Computed values

## the first transition state in the aqueous cleavage of the Si-N bond of Si(NH2)3-N(SiH3)2 (a cluster model of silicon nitride) by F⁻, 3 further explicit waters, etchant at 1 mol/L, associative path; at this point: Si-F forms
B3LYP-D4/C-PCM results
Si–N_LG distance (LG: leaving group): 1.766 Å
modulus of the imaginary frequency ω_i: 93 1/cm
Si-F distance (forming bond): 2.132 Å
angle between the incoming and leaving groups at the reaction center: 82 °

## amorphous In-Ga mixed oxide with a molar In-to-Ga ratio of 1:5, H atom (neighbours Ga at 2.18 Å (which has 4 O); nearest O at 2.46 and 2.51 Å) with the most spin in its sphere at interstitial H (charge 0; as H on metal; nearest metals Ga at 2.2 Å, Ga at 2.9 Å, In at 3.1 Å, Ga at 3.3 Å and Ga at 3.3 Å)
r2SCAN results
remark: a learned potential made the glass; the structure isn't a minimum in HSE06; this form is never the stable one in HSE06
one-third of the trace of the ¹H hyperfine tensor: 1324 MHz
weakest principal hyperfine coupling to the hydrogen-1 nucleus: 1320 MHz
¹H HFCC (intermediate-magnitude principal component): 1323 MHz
A_max(¹H) (hyperfine principal value of largest magnitude): 1330 MHz

## the reaction MoOCl4* + B* → MoOCl3* + BCl* on Mo(110) precovered with 23.2 B per nm², 1.12 nm² cell
r²SCAN+rVV10//rev-vdW-DF2 results
remark: the same calculation in rev-vdW-DF2 missed its lab check on clean surfaces' barriers; an adsorbed state may be short-lived; the barrier may be too high, as the path starts above the reactants' lowest state; DFT didn't follow the whole path
E_a relative to separately adsorbed reactants: 1.33 eV

## orthorhombic antipolar Hf0.75Zr0.25O2 (space group No. 61, Pbca) containing uncompensated oxygen vacancies on 1.56% of the O sublattice, relaxed lattice parameters and positions (zero stress), one Hf24Zr8O63 SQS, no configurational averaging
HSE06 on r²SCAN+rVV10 geometries results
remark: not checked against measurements
top of the occupied states relative to that of the polar Pca2_1 phase, anion-aligned: -0.08 eV
conduction-band offset relative to the polar Pca21 phase (anion-aligned): 0.00 eV

## reaction Ru(dmbd)(CO)3* + O* → Ru(CH3C(CH)C(CH2)CH3)(CO)3* + OH* on Ru(10-11), dmbd: 2,3-dimethylbutadiene
rev-vdW-DF2 results
d(C–H) at the transition state for the bond being cleaved: 1.48 Å
r(H···O) of the newly forming bond in the transition structure: 1.30 Å
imaginary frequency of the transition state (magnitude, rigid slab): 1591 1/cm
net Bader charge of the adsorbate at the transition state: -1.85 e
zero-point vibrational energy correction to the forward reaction barrier: -0.16 eV

## zinc-blende InP [F-43m], interstitial Fe
r²SCAN+rVV10 with HSE06 band edges results
remark: a lower state may be missing
ZPL energy for electron capture by the +2 charge state: 0.86 eV
relaxation energy E_rel (electron capture, initial charge +2): 0.17 eV
average phonon energy ⟨ħω⟩ for electron trapping at a defect of charge +2: 26 meV
Huang–Rhys factor (lower bound) for electron capture in the +2 charge state: 6.3
configuration-coordinate crossing-point barrier for electron capture by the +2 charge state: 0.73 eV
full width at half maximum of the emission band at 300 K for electron capture at charge +2: 0.23 eV

## clean W(110) surface, bis(acetylacetonato)dioxomolybdenum adsorbed, 1.48 nm² supercell
r²SCAN+rVV10 results
remark: the adsorbed molecule has a nearly broken bond
adsorption energy for molecular (undissociated) adsorption, negative if favourable: -6.31 eV

## amorphous SiO2 surface with 4.1 OH groups per square nanometer, reaction O-H* + SiMe3(NHSiMe3) → O-SiMe2(NHSiMe3)* + CH4 (first ligand exchange), 1.45 nm² supercell
HSE06-D3(BJ)//r²SCAN+rVV10 with a CCSD(T) cluster correction results
remark: r2SCAN+rVV10 missed its lab check on barriers; one patch of a glass that a learned potential made
intrinsic activation energy (adsorbed state to transition state): 1.76 eV
energy of the activated complex with the isolated reactants taken as zero: 0.53 eV
E_a,rev (from adsorbed products): 2.78 eV
overall E_a (max. rise from any state to a later state, incl. desorption): 1.76 eV

## lone Cu adatom on 3% biaxially compressed Co(0001)
RPBE results
remark: not checked against measurements
lowest hopping diffusion barrier: 0.048 eV

## *SiHCl2 → *SiCl2 + *H on the Co/Si-terminated CoSi(100) facet
r²SCAN+rVV10//rev-vdW-DF2 results
remark: not checked against measurements; the slab's lower magnetic state isn't used
reaction energy for separately adsorbed reactants and products: 0.32 eV

## the aqueous cleavage of the Si-O bond of Si(OH)3-OSi(OH)3 (a cluster model of SiO2) by HF with H3O⁺, 3 further explicit waters, etchant at 1 mol/L, its parts already together, associative path
ωB97M-V/SMD//B3LYP-D4 results
remark: this method missed its lab check
electronic energy of the reactant complex relative to the isolated reactants: -60.8 kJ mol⁻¹
electronic energy of TS1 (Si–F bond formation and 2 H transfers) relative to the separated reactants: -26.2 kJ mol⁻¹
electronic energy of adduct IM1 with respect to the separated reactants: -71.9 kJ mol⁻¹
second-step (2 H transfers) transition-state electronic energy relative to the reactants at infinite separation: -36.8 kJ mol⁻¹
electronic energy ΔE of intermediate 2 (adduct) referenced to the free reactants: -54.9 kJ mol⁻¹
electronic energy of the hydrogen-transfer transition state (TS3) referenced to the infinitely separated reactants: -42.6 kJ mol⁻¹

## bare Cu(111), ordered monolayer of the thiol C8H18S (R-SH → RS* + ½ H2, R = octyl)
r²SCAN+rVV10 on rev-vdW-DF2 geometries results
remark: this kind of calculation missed its lab check; without the metal adatoms that real thiolates bind
molecular areal density of lowest energy per molecule (candidates 3.64, 4.55 and 5.21): 3.64 molecules/nm²

## gaseous TaF2Cl2, name: dichlorodifluorotantalum
ωB97M-V without VV10//ωB97X-D3(BJ) results
remark: not checked against measurements
α_iso (static, electronic): 10.3 Å³

## the gas-phase dissociative ionization e⁻ + GaMe2(SiMe3) → GaMe2 + SiMe3⁺ + 2 e⁻
B2GP-PLYP-D3(BJ)//ωB97X-D3(BJ) results
remark: not checked against measurements
thermodynamic energy threshold E_thr at 0 K: 9.11 eV

## the reaction Ti(Cp)* → Ti* + (Cp)* on Si-terminated TiSi(210) (axes b < c < a)
harmonic transition-state theory on RPBE//rev-vdW-DF2 results
remark: DFT didn't follow the whole path
log10 of the forward rate constant in s⁻¹ at 200 °C: -8.5
log10 of the forward rate constant in s⁻¹ at 300 °C: -4.7
log10 of the forward rate constant in s⁻¹ at 400 °C: -2.1
300 °C reverse rate constant per site at unit coverages, log10(k/s⁻¹): 10.2

## the reaction SiH3I* → SiH2I* + H* on Ni-terminated δ-Ni2Si(100) (axes b < a < c)
harmonic transition-state theory on optB88-vdW//rev-vdW-DF2 results
remark: the same calculation in rev-vdW-DF2 missed its lab check on barriers; a pose with a barely broken bond is lower; it probably has a faster way to split
300 °C reverse rate constant per site at unit coverages, log10(k/s⁻¹): 11.1